Simulation summary

ZnO(10-10) (wurtzite), fluorinated, 11.9 F per square nanometre, surface O atom (bonded to 4 Zn; 1.5 Å below the adsorbate-free surface's top heavy atom) beside reacted SiHCl3 (split into Cl2HSi (on O) and Cl (on Zn)), adsorbed at a surface density of 0.75 × 10¹⁴ per cm² by r2SCAN+rVV10 (remark: the surface is metastable, as it has a lower form; other products may be lower) => min. O-Zn bond distance 1.90 Å, d_max(O–Zn) 2.06 Å